DFT results

[DFT (r2SCAN)] Au2Ag7InSn2 (Amm2), neutral Sn vacancy (next to 6 Ag, 2 In and 4 Sn), 36-atom cell: average outward displacement of the defect's nearest neighbors = -0.076 Å, maximum host-atom displacement Δr_max = 0.177 Å
[DFT (LDA)] Ca3PSb2 (P63): near-Fermi-level density of states (DOS, window half-width ≈ 0.4 eV) = 0.194 states/eV per atom, formation energy referenced to the P-62m phases of CaP and CaSb = 57.02 meV/atom